Task: estimate the HSE06 on r2SCAN geometries result for an O atom (bonded to 2 Ga and 1 Zn; 3.53 Å from the defect) at an O vacancy holding two H (charge +2; as one H on metal and a hydroxyl; the missing O was bonded to 3 Ga and 1 Zn; nearest metals Ga at 1.8 Å, Ga at 2.0 Å, Ga at 2.4 Å, Zn at 2.7 Å and Ga at 3.5 Å) in amorphous In-Ga-Zn-O (In:Ga:Zn = 1:4:1) (remark: such values missed their lab check; a learned potential made the glass).
Answer: oxygen-17 quadrupolar coupling C_Q 6.42 MHz

Q: What does LAK on r2SCAN geometries give for an O atom (bonded to 2 In and 2 Zn; 2.85 Å from the defect) at interstitial H (charge -1; as H on metal; nearest metals In at 1.9 Å, In at 1.9 Å, In at 3.2 Å, In at 3.2 Å and In at 3.5 Å) in amorphous indium-zinc oxide (5:1 In:Zn) (remark: such values missed their lab check; a learned potential made the glass; usually not the lowest form at this charge; includes a lasting rearrangement of the glass)?
A: The oxygen-17 quadrupolar coupling C_Q is 1.64 MHz.

Task: estimate the LAK on r2SCAN geometries result for an O atom (bonded to 4 In; 3.70 Å from the defect) at interstitial H (charge +1; as a hydroxyl; nearest metals Zn at 2.4 Å, Ga at 2.5 Å, In at 2.6 Å, In at 2.8 Å and In at 2.9 Å) in amorphous In-Ga-Zn-O (In:Ga:Zn = 4:1:1) (remark: such values missed their lab check; a learned potential made the glass).
Answer: oxygen-17 quadrupolar coupling C_Q -2.26 MHz

Task: estimate the HSE06 on r2SCAN geometries result for an O atom (bonded to 1 In and 2 Ga at 1.83 to 2.10 Å) in amorphous indium-gallium oxide (1:5 In:Ga) (defect-free, quenched sample 5) (remark: such values missed their lab check; a learned potential made the glass).
Answer: oxygen-17 quadrupolar coupling C_Q 5.30 MHz

Q: What does DFT-r2SCAN give for an O atom (bonded to 1 In, 1 Ga and 2 Zn; 2.91 Å from the defect) at interstitial H (charge -1; as a hydroxyl; nearest metals Ga at 2.4 Å, Ga at 2.5 Å, In at 2.6 Å, In at 2.7 Å and Zn at 3.2 Å) in amorphous In-Ga-Zn oxide (In:Ga:Zn = 3:1:2) (remark: such values missed their lab check; a learned potential made the glass; it may ionize in a larger cell; metals trap two of the electrons, and in HSE06 such forms are almost never as stable as charge +1; the sign means little, as η is near 1)?
A: The oxygen-17 quadrupolar coupling C_Q is -3.39 MHz and the quadrupole asymmetry parameter η is 0.99.

Task: estimate the DFT-r2SCAN result for an O atom (bonded to 1 In and 2 Ga; to 2 In and 1 Ga without the defect; 1.89 Å from the defect) at an O vacancy holding one H (charge +1; as H on metal; the missing O was bonded to 3 Ga; nearest metals Ga at 1.9 Å, Ga at 1.9 Å, Ga at 2.6 Å, In at 3.2 Å and Ga at 3.3 Å) in amorphous indium-gallium oxide (1:2 In:Ga) (remark: such values missed their lab check; a learned potential made the glass).
Answer: oxygen-17 quadrupolar coupling C_Q 5.71 MHz and quadrupole asymmetry parameter η 0.45

Task: estimate the DFT-r2SCAN result for an O atom (bonded to 2 Ga and 1 Zn; 2.81 Å from the defect) at an O vacancy holding two H (charge +2; as one H on metal and a hydroxyl; the missing O was bonded to 1 Ga and 3 Zn; nearest metals Zn at 1.8 Å, Zn at 1.9 Å, Ga at 2.2 Å, Zn at 2.9 Å and Ga at 3.3 Å) in amorphous In-Ga-Zn oxide (In:Ga:Zn = 1:3:2) (remark: such values missed their lab check; a learned potential made the glass).
Answer: oxygen-17 quadrupolar coupling C_Q 5.72 MHz and quadrupole asymmetry parameter η 0.44

Q: What does DFT-r2SCAN give for an O atom (bonded to 4 In at 2.13 to 2.64 Å) in amorphous In-Ga oxide (In:Ga = 3:1) (defect-free, quenched sample 8) (remark: such values missed their lab check; a learned potential made the glass)?
A: The oxygen-17 quadrupolar coupling C_Q is 4.23 MHz and the quadrupole asymmetry parameter η is 0.40.